{"formula": "Pb5CdSeTe5", "sg": "P3m1", "xc": "SCAN+rVV10", "harmonic mean of the directional hole effective masses [m_e]": 0.235}
{"formula": "MgHgSn2P4", "sg": "I-4", "xc": "hybrid DFT (HSE06)", "average electron effective mass [m_e]": 0.10}